Computed values

* CuAgIn12Bi2 (#139): r2SCAN enthalpy of formation 0.09 eV/atom
* Y2Pt9Sb (P4/mmm), Bi substituting for Sb, 1 in 4: r²SCAN+SOC (remark: doubtful: it includes the strain energy of another functional's geometry) ΔE_sub 0.95 eV
* AuIn (#194), (10-10) surface, 14.9 Å film: LDA workfunction 4.04 eV
* TiPt4 (#74), (001) surface, 14.0 Å film: PBEsol DOS within ~0.2 eV of EF 0.892 states/eV per atom
* Nb2Mo4IrAl (#6): mBEEF DOS within ~0.4 eV of EF 0.958 states/eV per atom
* CaScCuSe3 (Cmcm), Pt substituting for Cu, 1 in 6: r²SCAN+rVV10 calculated largest spacing between adjacent energy levels near the Fermi level 0.877 eV, calculated energy gap between occupied and unoccupied states 0.000 eV
* Cr2MoVO6 (R3), neutral V-on-Cr antisite (site 1 of 2), 40-atom cell: PBEsol DOS within ~0.4 eV of EF 0.456 states/eV per atom, electron spin polarization in an energy window around EF -46.23 %, net magnetic moment of the simulation cell (spin only) 4.661 μ_B, largest single-site spin moment (m_max) 1.793 μ_B
* ordered LaGa0.8Al0.2 (#123), (101) surface, 10.9 Å film: r2SCAN average nearest-neighbour interatomic distance 2.963 Å, separation of the film's two opposite outermost atomic planes 10.89 Å, minimum interatomic distance 2.608 Å